Computed values

* Nb₂W₃C₂N₃ [P3m1], Hf substituting for Nb (Hf_Nb) (next to 6 C), 25% Hf doping: WC density of states within about 0.4 eV of the Fermi energy 0.283 states/eV per atom